Compound	Symmetry	Case	Method	Remark	Result
a-InGaZnO4 (cooling rate 270 K/ps)	-	Ga atom (bonded to 4 O at 1.80 to 1.92 Å) (the higher in coupling of 2 such), quenched sample no. 2, free of defects	r2SCAN	such values missed their lab check; a learned potential made the glass	quadrupole coupling C_Q of ⁷¹Ga 16.7 MHz; field-gradient asymmetry η 0.80
monoclinic Bi2Pd3Se2	C2/m	crystal structure from r²SCAN, lattice constants ordered c < b < a	PBEsol + Boltzmann transport with a constant mean free path	the same calculation in r2SCAN missed its lab check; the mean Hall coefficient's sign depends on the scattering that is assumed	ordinary weak-field Hall coefficient at 295 K (negative if electron-like) (averaged over directions) -1.53 ×10⁻¹⁰ m³/C
monoclinic (P21/c) Hf0.5Zr0.5O2 with La on 18.8% of the cation sites and compensating vacancies on 4.69% of the O sites	-	stress-free, one quasi-random Hf13Zr13La6O61 cell	r2SCAN+rVV10	-	mean Bader charge of La 2.15 e; mean Bader charge of Hf 2.71 e; mean Bader charge of Zr 2.66 e; mean Bader charge of O -1.36 e
C6H14NO3(1−) (solvent: water)	-	singlet, protonated at alcohol O ×2; ligand, in any protonation state: triethanolamine	ωB97M-V/SMD//B3LYP-D4 with no outer waters	-	HOMO energy -7.473 eV; LUMO energy (may be a diffuse state) 1.270 eV; continuum solvation energy -258.0 kJ/mol; dipole moment (about the center of mass) 9.51 D
a-Ga2O3	-	Ga atom (neighbours O at 1.83, 1.83, 1.87 and 1.88 Å; nearest metal Ga at 2.91 Å; 2.17 Å from the defect) at an O vacancy (charge +2; the missing O was bonded to 4 Ga; nearest metals Ga at 2.1 Å, Ga at 2.2 Å, Ga at 2.3 Å, Ga at 2.4 Å and Ga at 3.3 Å)	r2SCAN	such values missed their lab check; a learned potential made the glass	quadrupole coupling C_Q of ⁷¹Ga 29.1 MHz; field-gradient asymmetry η 0.68
ZrO2 with the monoclinic P21/c structure, Mg acceptors on 3.12% of the cation sublattice, O-site vacancies (1.56%) providing charge compensation	-	in-plane lattice fixed to the polar phase's (001) plane at +1% biaxial strain, most stable orientation of this phase, one Zr31MgO63 special quasirandom structure	r2SCAN+rVV10	-	monoclinic angle 99.0 degrees; volume per cation site 35.17 Å³; mean in-plane stress (positive if tensile) 3.1 GPa
oxidative attack of peracetic acid on the Ge–Si bond of GeH2(SiH3)–SiH3 (a cluster mimicking SiGe) in aqueous medium	-	microsolvated by 3 additional waters, 1 mol/L etchant, concerted oxidation	r2SCAN-D4/SMD//B3LYP-D4	this method missed its lab check; the change with temperature is unreliable; ωB97M-V's barriers for Ge and SiGe are far above those from measured etch rates	log10 of the Eyring rate per bond in s⁻¹ (80 °C, 1 mol/L of etchant) 0.8
amorphous SiO2 with a surface OH density of 4.1 nm⁻²	-	C atom (in a molecule with no bond to the surface; bonded to 2 H, N and C; one of 2 alike) of intact adsorbed trimethyl(pyrrolidino)silane, adsorbate coverage of 0.69 per nm²	HSE06 ΔSCF on r2SCAN+rVV10 geometries	not checked against measurements; one small patch, and a learned potential made the glass; the surface is metastable, as it has a lower form; at best metastable, as a reacted form is lower	core-level C 1s binding-energy shift (relative to C bonded to 2 H, N and C in gaseous SiMe3(NC4H8)) 0.06 eV
splitting of CCCHCHCCC* into co-products CCHCHCC* and C2* on the (0001) face of ruthenium	-	-	r2SCAN+rVV10//rev-vdW-DF2	the same calculation in rev-vdW-DF2 missed its lab check; the barrier may be too low, as DFT didn't follow the whole path	activation barrier from the adsorbed reactant 1.25 eV
amorphous mixed oxide of indium, gallium and zinc in the atomic proportions 4:1:1	-	O atom (bonded to 3 In and 1 Ga; 2.63 Å from the defect) at interstitial H (charge +1; as a hydroxyl; nearest metals Zn at 2.4 Å, In at 2.5 Å, In at 2.6 Å, In at 2.7 Å and In at 2.7 Å)	HSE06 on r2SCAN geometries	such values missed their lab check; a learned potential made the glass	quadrupole coupling C_Q of ¹⁷O 2.86 MHz
H-covered Ge(001)-2×1	-	reaction SiH2Cl2(g) + H* → SiHCl2* + H2(g) (exchange with a surface group; the two bonds swap partners) at a surface Ge atom, 2.56 nm² cell	rev-vdW-DF2//r2SCAN+rVV10	not checked against measurements; a lower path may exist	activation barrier (from the adsorbed state) 2.03 eV; transition-state energy (relative to the separated reactants) 1.79 eV; reverse barrier (from the adsorbed products) 2.30 eV; overall barrier (largest rise from any state to a later one, desorption included) 2.03 eV
reaction Rh(chd)* + O* → Rh(cyclo[CH2CHCHCHCHCH])* + OH* on Rh(111)	-	chd: 1,3-cyclohexadiene	RPBE//rev-vdW-DF2	-	activation barrier from the separately adsorbed reactants 1.21 eV
amorphous mixed oxide of indium, gallium and zinc in the atomic proportions 1:2:1	-	Ga atom (bonded to 4 O; 3.96 Å from the defect) at an O vacancy holding one H (charge +1; as H on metal; the missing O was bonded to 1 Ga and 3 Zn; nearest metals Zn at 1.7 Å, Zn at 1.9 Å, Zn at 2.1 Å, Ga at 2.7 Å and In at 3.5 Å)	r2SCAN	not checked against measurements; a learned potential made the glass; without the cell's charged background, about 0.2 eV higher per unit of positive charge; with the core hole its sign may differ	initial-state Ga 1s binding-energy shift (relative to its element's mean in the defect-free film) -0.13 eV; initial-state Ga 1s binding-energy shift (relative to the same atom without the defect) -0.10 eV
the aqueous conversion of [Ru(HO2)(OH)3(H2O)2] (octahedral, triplet, ligand bound by 1 O, protonated at O) to [Ru(HO2)(OH)3(H2O)2] (octahedral, singlet, ligand bound by 1 O, protonated at O)	-	ligand, in any protonation state: peroxide	PBE0-D3(BJ)/SMD//B3LYP-D4 with no outer waters	not checked against measurements	standard Gibbs energy change at 25 °C 18.7 kJ/mol
pristine Mo(110)	-	bis(2,4-dimethylpentadienyl)ruthenium adsorbed, cell footprint 1.12 nm², gas pressure set to 10 Pa	transition-state theory on r2SCAN+rVV10	the adsorbed molecule has a nearly broken bond	log10 of the equilibrium fractional coverage by the intact molecule, ignoring reactions (250 °C) 0.0
Si(001)-(2×1) slab with the remaining surface sites passivated by hydrogen	-	band of the antisymmetric Si-H stretch of SiH2 bonded to Cl and Sn (one mode per cell) at the reacting site after the step SiH2Cl2(g) → SiH2Cl* + Cl* (at the two atoms of one dimer (bare Si and bare Sn)), cell covering 2.4 square nanometres	r2SCAN+rVV10	the product may have lower forms	mean length of the stretching bonds 1.482 Å; Cartesian force constant between the bond's two atoms (along the bond) 17.0 eV/Å²
an interstitial O2 molecule in amorphous In-Ga oxide (In:Ga = 1:5)	-	at a site beside a void where it rests at charge 0 as a triplet O2 molecule, with O bonded to no metal, and O bonded to Ga at 2.34 Å	HISS	a learned potential made the glass; not checked against measurements, and a related check on crystals missed; one site in one model	transition level below conduction band (0/-2) 1.51 eV; transition level below conduction band (0/-1) 1.96 eV; transition level below conduction band (-1/-2) 1.07 eV
amorphous HfO2 with 6.7 OH per nm²	-	reaction O-H* + Hf(MeCp)2Me(OMe) → O-Hf(MeCp)2(OMe)* + CH4 (Hf(MeCp)2Me(OMe) = methoxo(methyl)bis(methylcyclopentadienyl)hafnium) at a full inhibitor layer of aniline (bound by aniline + OH* → C6H6N* + H2O; 4.2 per nm²), less one molecule per cell,, 1.19 nm² cell, gas at 10 Pa	transition-state theory on r2SCAN+rVV10	not checked against measurements; a surface atom is drawn up, over an unknown barrier; an unconfirmed saddle; one patch of a glass that a learned potential made; with estimated vibrations	log10 of the net rate per site in s⁻¹, ignoring competing reactions (150 °C) -23.5; log10 of the net rate per site in s⁻¹, ignoring competing reactions (250 °C) -19.9; log10 of the net rate per site in s⁻¹, ignoring competing reactions (350 °C) -17.5
hydroxylated MgO(111), with 13.1 bridging OH per nm²	-	band of the O-H stretch of weakly hydrogen-bonded OH bonded to three Mg (3 modes per cell) at the reacting site after the step O-H* + HfCl4 → O-HfCl3* + HCl, 0.9 nm² cell	rev-vdW-DF2	such values missed their lab check in r2SCAN+rVV10; the product may have lower forms	harmonic wavenumber (intensity-weighted mean) 3580 cm-1
OH-terminated amorphous Al2O3 (7.2 OH nm⁻²)	-	reaction [C6H6N]* + Mo(PhEt)2 → [C6H6N]Mo(PhEt)* + PhEt (Mo(PhEt)2 = bis(ethylbenzene)molybdenum) at a full inhibitor layer of aniline (bound by aniline + OH* → C6H6N* + H2O; 4.5 per nm²), less one molecule per cell,, cell footprint 1.11 nm², gas pressure set to 10 Pa	transition-state theory on optB88-vdW//r2SCAN+rVV10	not checked against measurements; from a constrained structure, not a true saddle; one patch of a glass that a learned potential made; the constraint may raise the top; the slab has a lower form; with estimated vibrations	log10 of the net rate per site in s⁻¹, ignoring competing reactions (150 °C) -33.9; log10 of the net rate per site in s⁻¹, ignoring competing reactions (250 °C) -27.9; log10 of the net rate per site in s⁻¹, ignoring competing reactions (350 °C) -23.8
gas-phase reaction AsH2(iBu) → AsH3 + Me2C=CH2	-	-	ωB97M-V//PBE0-D3(BJ)	not checked against measurements	activation enthalpy at 298 K (one step) 269.6 kJ/mol; Gibbs energy of activation at 298 K and 1 bar (one step) 270 kJ/mol; Gibbs energy of activation at 500 K and 1 bar (one step) 269 kJ/mol; Gibbs energy of activation at 700 K and 1 bar (one step) 268 kJ/mol
wurtzite AlN(0001) capacitor with short-circuited Rh(001) electrodes	-	8-cation-layer film, fcc Rh electrodes strained to the film's lattice, monodomain, sharp interfaces	RPBE on r2SCAN+rVV10 geometries	the same calculation in HSE06 missed its lab check	electron barrier (interface that the polarization points away from) 2.87 eV; electron barrier (interface that the polarization points toward) 2.80 eV; hole barrier (interface that the polarization points away from) 1.47 eV; hole barrier (interface that the polarization points toward) 1.54 eV
beta-Si3N4	P63/m	interstitial Ti, in its lowest form at each charge	r2SCAN	the supercell may bias an open shell's anisotropy; not checked against measurements	slope of the formation energy with tensile biaxial strain in the (001) plane (charge +1, Fermi level at the valence band top) -79 meV/%; slope of the formation energy with tensile strain under uniaxial stress along [100] (charge +1, Fermi level at the valence band top) -23 meV/%
cubic Ir (iridium)	Fm-3m	freestanding (100) thin film (t = 1.16 nm), 6 layers of atoms, upper face decorated with ordered nitrogen adatoms (6.7 nm⁻²), J ∥ [001], T = 300 K	RPBE on rescaled r2SCAN geometries	not checked against measurements	ballistic conductance per width (Fermi level shifted by -0.2 eV) 19.8 G₀/nm; ballistic conductance per width (Fermi level shifted by -0.1 eV) 18.4 G₀/nm; ballistic conductance per width (Fermi level shifted by +0.1 eV) 20.6 G₀/nm; ballistic conductance per width (Fermi level shifted by +0.2 eV) 21.3 G₀/nm